First-principles data

At the MACE-MPA-0 (machine-learned potential) level, Si11C in Pm (+1% biaxial strain in the (001) plane) shows an E_strain of 2.073 meV/atom and an avg. in-plane stress (+ = tension) of 1.748 GPa.

At the DFT (LDA) level, Nb3CN2 in Pmmn (-3% biaxial strain in the (001) plane, other dimensions held) shows a calculated band gap of 0.0 eV.

According to DFT (LDA), TaSnPtS6 in P3m1 (at 1 GPa) has a mean atomic volume of 19 Å³ per atom.

According to DFT-PBE, Ti3Ta2Pt4Cu in No. 99 has a ΔHf of -0.6 eV/atom.